compound, space group, method, shear modulus (VRH average) [GPa], Young's modulus (Voigt–Reuss–Hill average) [GPa], elastic tensor component C11 [GPa], elastic tensor component C12 [GPa], elastic tensor component C13 [GPa], elastic tensor component C33 [GPa]
Zr2AgAuZn2, P-6m2, PET-MAD-S 1.6 (machine-learned potential), 39.86, 106.0, 185.5, 85.28, 78.19, 112.7